Simulation summary

## ordered In0.5Ga0.5Se0.5Te0.5 (Cm), ultrathin sheet, 2-layer stack
HSE06@PBE results
E_vac − E_CBM: 4.05 eV

## Hf3TiC3N (R3m), neutral Hf monovacancy (site 1 of 3), vs. pure elements, 32 atoms/cell
GGA-PBE results
energy of formation: 8.53 eV

## ordered Mg0.5Zn0.5 (Amm2)
rSCAN results
calculated Eg: 0.00 eV
experiment: Mg0.5Zn0.5 (phase not stated): band gap 0 eV (metallic, no gap)

## ordered Ta0.5Nb0.5Co2 (F-43m)
AM05 results
mean density of states in a window of roughly ±0.4 eV centred on EF: 1.457 states/eV per atom
spin polarisation near the Fermi level: -5.58 %
maximum site-projected spin moment: 0.208 μ_B

## SnCdS3 (R3m)
PBE+D3(BJ) results
E_form: -0.43 eV per atom

## Li2ClBr (P4/mmm), neutral H interstitial, 32-atom cell
HSE06@PBE results
calculated HOMO-LUMO gap: 3.329 eV
net magnetic moment of the simulation cell (spin only): 1 μ_B
maximum site-projected spin moment: 0.218 μ_B

## Ti2ZrHf3C3N3 (P31m)
PET-OMAD-S (machine-learned potential) results
mean atomic volume: 11.2 Å3/atom

## WTaCN (Pmm2)
r2SCAN meta-GGA results
unit-cell edge length a: 2.860 Å
b-axis length: 2.937 Å
c: 5.079 Å

## CdI2-type PtSe2, ultrathin sheet, number of layers: 1
PBE+D3(BJ) results
E_form: -0.21 eV per atom

## Cu2Ga2SSe3 (C2), neutral Ga vacancy, 32-atom cell, from the pure elements
GGA-PBE results
energy of formation: 2.41 eV

## L10 AuPd (P4/mmm)
r2SCAN meta-GGA results
remark: doubtful: it includes the strain energy of another functional's geometry
mixing enthalpy (reference states: Pd and Au, both in space group Fm-3m): -96.27 meV per atom

## Ti4AgCu (P4/mmm), (110) surface, 6.2 Å film
r2SCAN meta-GGA results
remark: doubtful: it includes the strain energy of another functional's geometry
γ_surf: 2.13 J/m2

## α-SnSe (Pnma), ultrathin sheet, number of layers: 1
MACE-MPA-0 (machine-learned potential) results
remark: doubtful: it includes the strain energy of another functional's geometry
E_form: -0.40 eV per atom

## Hf2N2S (Immm), neutral N self-interstitial, 25 atoms/cell
GGA-PBEsol results
net magnetic moment of the simulation cell (spin only): 1 μ_B
maximum site-projected spin moment: 0.264 μ_B

## ordered CdSn0.5Ge0.5O3 (R3), neutral Sn-on-Ge antisite, vs. pure elements, 40 atoms/cell
PET-OMat-S+D3(BJ) (machine-learned potential) results
energy of formation: 0.03 eV

## ordered Sn0.75Ge0.25S1.5Se0.5 (C2/m)
GGA-PBE results
remark: doubtful
orientationally averaged effective hole mass (harmonic average): 0.685 m_0

## MoP2 (C2/m)
GGA-PBE results
mean atomic volume: 14.7 Å3/atom

## CdZnSe2 (P-4m2), neutral H interstitial, 32-atom cell, from the pure elements
PW91 results
remark: doubtful: it includes the strain energy of another functional's geometry
energy of formation: 2.63 eV

## ordered In0.75Ga0.25Se0.75S0.25 (P3m1), P substitutional on S, 1 of 4 replaced
PBE+D4 results
remark: doubtful: the moment doesn't fit the electron count, so bands are partly filled on this k-mesh
calculated HOMO-LUMO gap: 0.000 eV

## CaMg2I6 (C2/m), sheet, 1 layer
PBE+D3(BJ) results
E_form: -1.51 eV per atom

## NaCl-type HfC(001) surface, t_film = 7.0 Å
SevenNet-0 (machine-learned potential) results
γ_surf: 1.80 J/m2
experiment: HfC (phase not stated): mean surface energy 1.825 J/m² (1773 K, multiphase equilibrium)

## diamond-cubic Ge, neutral Cu at an interstitial site, vs. pure elements, 32 atoms/cell
r2SCAN+rVV10 results
remark: doubtful
energy of formation: 2.17 eV

## MoTaSe4 (P-6m2), neutral Mo monovacancy, vs. pure elements, 24 atoms/cell
PET-OMat-S (machine-learned potential) results
remark: doubtful: it includes the strain energy of another functional's geometry
energy of formation: 4.72 eV

## MoSiC2 (P3m1)
GGA-PBEsol results
unit-cell edge length a: 3.094 Å
c: 10.97 Å

## zinc-blende CdTe(110) surface (F-43m), t_film = 13.8 Å
r2SCAN meta-GGA results
remark: doubtful: it includes the strain energy of another functional's geometry
γ_surf: 0.27 J/m2

## HfTi2N3 (P2/m), neutral N vacancy (site 3 of 4), 24-atom cell, from the pure elements
GGA-PBE results
energy of formation: 2.48 eV

## BiTeCl (P63mc), neutral Bi self-interstitial, (0001) biaxial strain ε = -1% (indexed on the ordered crystal's axes), 24 atoms per cell, elemental reference states
PBEsol+D3 results
remark: doubtful: it includes the strain energy of another functional's geometry
energy of formation: 1.54 eV

## Pb3In3Na2 (Pmmm)
GGA-PBE results
mean atomic volume: 28.4 Å3/atom

## CoCuSr4N4(100) surface (C2/m), t_film = 18.6 Å
GGA-PBEsol results
remark: doubtful: the gap is so narrow that the bands may be crossed or inverted
calculated Eg: 0.09 eV

## AgMo(010) surface (P21/m), t_film = 8.2 Å
GGA-PBE results
mean density of states in a window of roughly ±0.2 eV centred on EF: 0.608 states/eV per atom

## zinc-blende Si0.5Ge0.5(110) surface, H-terminated 7.8 Å slab
GGA-PBEsol results
calculated Eg: 1.14 eV
experiment: Si0.5Ge0.5 (alloy, amorphous): optical gap 1.45 eV (film, hydrogenated a-Si,Ge:H, about 50 at.% Ge, glow discharge, Tauc plot)

## TaVP2 (Imm2), (100) surface, 4.9 Å film
GGA-PBE results
mean density of states in a window of roughly ±0.2 eV centred on EF: 1.131 states/eV per atom